DFT results

We ran PBEsol+D3(BJ) on GaAl5N6 (R3, #146) and found that its theoretical widest gap near the Fermi level is 3.727 eV and its theoretical gap between filled and empty levels is 3.727 eV.